DFT results

According to B3LYP-D4/C-PCM with no outer waters, the solute C3H7NO2 in liquid H2O (singlet, protonated at amine N; ligand, in any protonation state: L-alaninate) has a r(N–H) for the most positive H of 1.028 Å and a ZPE correction of 286.6 kJ/mol.
At the ωB97M-V//ωB97X-D3(BJ) level, gaseous NbEtF3 (name: ethyltrifluoroniobium) (remark: not checked against measurements) shows an AIE of 7.33 eV.
According to r²SCAN, interstitial B at the coincidence interface of NiAl(110) with Si-terminated 3C-SiC(111) (area per solute 1.16 nm², supercell with 10:14 surface cells, rotation angle 10.9°, in-plane strains in SiC of 1.4% and -0.6%) (remark: not checked against measurements; an idealized interface, with no sites tried inside the SiC; a lower, rearranged form isn't counted; includes a transfer of charge that parted faces wouldn't have) has an E_seg^FS, interstitial solute from bulk NiAl to the SiC fracture surface (negative = bound) of -3.58 eV.
At the r²SCAN+rVV10 level, the reaction O-H* + Hf(NO3)4 → O-Hf(NO3)3* + HNO3 on amorphous HfO2 with 6.7 OH per nm² (1.19 nm² cell) (remark: not checked against measurements; one patch of a glass that a learned potential made) shows a ΔEr for forming the adsorbed products from the non-interacting reactants of -1.79 eV, a reaction energy between isolated reactants and isolated products of -1.39 eV and a gaseous product desorption energy of 0.40 eV.
At the PBEsol ΔSCF on r²SCAN+rVV10 geometries level, a surface O atom (bonded to Zn, and to W of the adsorbate; 0.5 Å above the adsorbate-free surface's top heavy atom) beside the adsorbed product of the step O-H* + WF6 → O-WF5* + HF on hydroxylated wurtzite ZnO(0001), with 5.6 bridging OH per nm² (coverage 0.92 per nm²) (remark: its lab check passed, but had no case like this; the slab has an unscreened polarization field; the slab's own field lowers the top's lines by roughly 0.2 eV against the substrate's; the product may have lower forms; less sure, as electrons probably drifted into a level that the hole pulls down) shows a binding energy Eb of the oxygen 1s level with respect to the vacuum level of the surface without adsorbates (calibrated to one measured line) of 533.89 eV and an O 1s chemical shift referenced to the substrate's own O 1s line of 0.36 eV.
At the scalar-relativistic r²SCAN level, the Y–Cd pair (neutral atoms, isolated) (lowest electronic state found, unrestricted calculation) shows a ⟨S**2⟩ at r = 1.3 Å of 3.77, a ⟨S**2⟩ at r = 1.4 Å of 3.77, a ⟨S**2⟩ at r = 1.5 Å of 3.77, a ⟨S**2⟩ at r = 1.6 Å of 3.75, a ⟨S**2⟩ at r = 1.8 Å of 3.75 and a ⟨S**2⟩ at r = 2 Å of 3.76.
According to scalar-relativistic PBE0, the He–Hf pair (neutral atoms, isolated) (lowest electronic state found, head-on collision, vs. center-of-mass energy) (remark: not checked against measurements; lacks spin-orbit coupling, which matters here) has a closest-approach distance at 1 eV of 1.716 Å, a closest-approach distance at 3 eV of 1.444 Å, a closest-approach distance at 10 eV of 1.176 Å, a closest-approach distance at 30 eV of 0.925 Å and a closest-approach distance at 100 eV of 0.662 Å.
At the r²SCAN level, the O interstitial neighboring B replacing Si (O_{i}–B_{Si}) in beta-silicon nitride [P63/m] (charge state -1) shows a Bader effective charge of an individual N atom at a distance of 0.9 Å from the defect center of -1.47 e, a Bader effective charge of an individual N atom at a distance of 1.8 Å from the defect center of -2.25 e, a Bader effective charge of an individual Si atom at a distance of 2.2 Å from the defect center of 3.10 e, a Bader effective charge of an individual N atom at a distance of 2.2 Å from the defect center of -2.25 e, a Bader effective charge of an individual Si atom at a distance of 2.4 Å from the defect center of 3.08 e and a Bader effective charge of an individual Si atom at a distance of 2.6 Å from the defect center of 3.08 e.